First-principles data

Crystal  Space group  Method  Remark  m_h* (harmonic average over directions) [m_0]
cubic CdHe2HfF6  Fm-3m  DFT (r2SCAN)  doubtful  0.982
trigonal MgZn2O3  P3m1  DFT (PBEsol)  doubtful  0.611
rhombohedral Li4AgCl5  R-3m  DFT (r2SCAN)  -  2.921
hexagonal SrCaNCl  P63mc  v2-sregTM  doubtful  4.017